Simulation summary

Task: estimate the PBEsol result for monoclinic LuScNi4O8 (space group C2/m).
Answer: mean distance from the Ni site to its 5 nearest neighbours 1.913 Å